With LAK on r²SCAN geometries, we obtain for an In atom (neighbours O at 2.03, 2.13, 2.16 and 2.54 Å; nearest metal Zn at 3.02 Å; 1.86 Å from the defect) with the most spin in its sphere at an O vacancy (charge +1; the missing O was bonded to 4 In; nearest metals In at 1.9 Å, In at 2.0 Å, In at 2.5 Å, Zn at 2.9 Å and In at 3.0 Å) in amorphous indium-zinc oxide (1:2 In:Zn) (remark: not checked against measurements; a learned potential made the glass; it may ionize in a larger cell; the isotropic part lacks core polarization; this form is never the stable one in HSE06) an isotropic ¹¹⁵In hyperfine coupling of 2660 MHz, a principal ¹¹⁵In hyperfine value (smallest in size) of 2590 MHz, a principal ¹¹⁵In hyperfine value (middle in size) of 2591 MHz and a principal ¹¹⁵In hyperfine value (largest in size) of 2799 MHz.
Calculations on the 13 non-hydroxyl O atoms (those within 4 Å of the defect) at interstitial H (charge -1; as a hydroxyl; nearest metals Ga at 2.4 Å, Zn at 2.5 Å, Zn at 2.5 Å, Zn at 2.9 Å and Ga at 3.1 Å) in amorphous InGaZnO4 of low density (5.53 g/cm³) with r2SCAN (remark: not checked against measurements; a learned potential made the glass; it may ionize in a larger cell; metals trap two of the electrons, and in HSE06 such forms are almost never as stable as charge +1; includes a lasting rearrangement of the glass; without the cell's charged background, about 0.2 eV higher per unit of positive charge) yield a mean initial-state O 1s binding-energy shift (relative to the same atoms without the defect) of -0.11 eV.
Calculations on the gas-phase electron-impact dissociative ionization e + TeH(CF3) → TeH⁺ + CF3 + 2e with r²SCAN-D4//ωB97X-D3(BJ) (remark: not checked against measurements) yield a thermochemical threshold energy at 0 K of 11.08 eV.
With r²SCAN+rVV10, we obtain for single Na atom on Se-deficient freestanding monolayer 1T-PtSe2, one Se atom removed from the top surface (at the transition state for crossing the sheet) a height above the sheet's mid-plane of -1.85 Å, a Bader charge of Na of 0.83 e, a Hirshfeld moment of Na of 0.01 μB, a net spin moment of 1 μB, a shortest Na-Se distance of 2.58 Å and a shortest Na-Pt distance of 3.07 Å.
Calculations on a Cl atom (bonded to Al; accepting an H bond from O; one of 3 alike) of intact adsorbed AlCl3 on amorphous SiO2 with 4.1 OH per nm² (coverage 0.69 per nm²) with PBEsol ΔSCF on r²SCAN+rVV10 geometries (remark: its lab check passed, but had no case like this; one small patch, and a learned potential made the glass; the surface is metastable, as it has a lower form) yield a core-level Cl 2p3/2 binding energy (from the vacuum level of the adsorbate-free surface, calibrated to one measured line) of 205.13 eV.
Calculations on carbon incorporated on the oxygen sublattice in ordered Hf0.5Zr0.5O2 [Pc, monoclinic] (polar orthorhombic phase, Hf and Zr in alternate (001) planes, charge +2, on the O site with 2 Hf at 2.12 to 2.24 Å and 2 Zr at 2.15 to 2.26 Å, atom: O with 1 C at 1.50 Å, 2 Zr at 2.14 to 2.35 Å and 1 Hf at 2.26 Å, 1.5 Å from the defect) with HSE06 ΔSCF on r²SCAN geometries (remark: such values missed their lab check) yield a core-level O 1s binding-energy shift (relative to the same site in the perfect crystal) of 1.98 eV and a core-level O 1s binding-energy shift (relative to the mean over O's sites in the perfect crystal) of 1.75 eV.
With RPBE//rev-vdW-DF2, we obtain for the decomposition of surface-bound CH3C(CH)C(CH2)CH3 to surface-bound CH3C(C)C(CH2)CH3 and hydrogen adatom on Ru(0001) (remark: not checked against measurements) a reaction energy (each species adsorbed separately) of -0.33 eV.
With HSE06, we obtain for a Ge vacancy close to the interface of a Si0.5Ge0.5 epilayer pseudomorphically strained to Si(001) (0.7 Å into Si0.5Ge0.5 from interface no. 1, site having 1 Ge and 3 Si atoms as bonding partners) (remark: one site in one model; a nearby site is lower; a lower state of another sort isn't counted; includes a wider rearrangement of the stack; this method missed its lab check) an effective correlation energy U (charge -1) of 0.11 eV.